{"formula": "Y2Ni3RhAs4", "sg": "P-4m2", "xc": "r2SCAN", "electric field gradient Vzz at Y [×10²¹ V/m²]": 0.86, "ηQ(Y)": 0.87, "electric field gradient Vzz at Rh [×10²¹ V/m²]": -1.73, "ηQ(Rh)": 0.00}
{"formula": "CuTiF6", "sg": "C2/c, monoclinic", "xc": "r2SCAN", "magnetic moment per atom [Bohr magnetons per atom]": 0.00}
{"formula": "Ba2ZrIrO6", "sg": "Fm-3m, cubic", "xc": "r2SCAN", "m(Ir) [Bohr magnetons]": 0.46, "m(O) [Bohr magnetons]": 0.07}
{"formula": "SrCa2BiP", "sg": "P4/mmm, tetragonal", "xc": "r2SCAN+rVV10", "average electron effective mass [m₀]": 0.09}
{"formula": "Ca2LaAg3", "sg": "Cmmm, orthorhombic", "xc": "r2SCAN", "ΔHf [eV/atom]": -0.28}
{"formula": "InTe", "sg": "P63/mmc", "xc": "r2SCAN+rVV10", "unscreened Drude ħω_p [eV]": 4.84, "smallest principal Drude plasma energy ħω_p [eV]": 4.13, "lowest-energy plasmon [eV]": 13.75, "solar absorptance αs (opaque) [%]": 52, "T_lum (film thickness 10 nm) [%]": 29, "bandwidth of hyperbolic dispersion [eV]": 0.00}
{"formula": "ScNiRh4In2", "sg": "P4/mmm, tetragonal", "xc": "r2SCAN", "unscreened plasma frequency [eV]": 1.31, "Fermi velocity vF (rms) [×10⁵ m/s]": 2.27, "ρ0 × λ [×10⁻¹⁶ Ω m²]": 74.4, "lowest Drude plasma frequency [eV]": 1.29, "maximum plasma energy ħω_p [eV]": 1.32, "ρ × λ (best axis) [×10⁻¹⁶ Ω m²]": 73.1}
{"formula": "CsGe2SbCl8", "sg": "P-1, triclinic", "xc": "r2SCAN+rVV10", "electric field gradient Vzz at Cs [×10²¹ V/m²]": 1.74, "ηQ(Cs)": 0.34, "magnitude of CQ(Cs) [MHz]": 0.144, "Cs NQR frequency ν_NQR (highest line) [MHz]": 0.031, "electric field gradient Vzz at Ge [×10²¹ V/m²]": -15.5, "ηQ(Ge)": 0.09}
{"formula": "Sr2ZnPtO6", "sg": "I4/m, tetragonal", "xc": "r2SCAN", "unscreened Drude ħω_p [eV]": 1.58, "solar absorptance αs (opaque) [%]": 78, "T_lum (film thickness 10 nm) [%]": 83, "bandwidth of hyperbolic dispersion [eV]": 0.00, "mean imaginary part of the interband dielectric function from 800 to 2500 nm": 5.9}
{"formula": "Ti2Cu2Zn", "sg": "Cmmm", "xc": "r2SCAN", "Ti 3d PDOS per atom integrated over occupied states": 3.1, "centre of gravity of the occupied Ti 3d states with respect to the Fermi energy [eV]": -1.57, "Cu 3d PDOS per atom integrated over occupied states": 9.7, "centre of gravity of the occupied Cu 3d states with respect to the Fermi energy [eV]": -3.56, "Zn 3d PDOS per atom integrated over occupied states": 9.9, "centre of gravity of the occupied Zn 3d states with respect to the Fermi energy [eV]": -7.35}
{"formula": "SrCoNpO5", "sg": "C2/c, monoclinic", "case": "Mössbauer hyperfine parameters of 237Np", "xc": "r2SCAN", "Np isomer shift δ (vs. NpAl2) [mm/s]": -60}
{"formula": "FrKNaBi", "sg": "P-3m1", "xc": "r2SCAN+rVV10", "NN Na–Bi separation [Å]": 3.33, "NN K–Bi separation [Å]": 3.70, "NN Fr–K separation [Å]": 3.96}
{"formula": "A-site-ordered perovskite BiCu3Mn4O12", "xc": "r2SCAN+U", "abs(m_spin) on Cu (SOC) [Bohr magnetons]": 0.67, "abs(m_spin) on Mn (SOC) [Bohr magnetons]": 2.90, "total spin moment (SOC included) [μB per formula unit]": 10.00}
{"formula": "Ba7Cl2F12", "sg": "P-6, hexagonal", "xc": "HSE06", "calculated VBM–CBM gap [eV]": 7.60}
{"formula": "KCu4Cl7", "sg": "Pmn21, orthorhombic", "xc": "r2SCAN+U+rVV10", "DOS at EF [per eV per atom]": 0.15}
{"formula": "La2Ir4AgGe3", "sg": "P-4m2, tetragonal", "xc": "r2SCAN", "NN Ir–Ge separation [Å]": 2.44, "NN Ir–Ag separation [Å]": 2.64, "NN La–Ir separation [Å]": 3.17}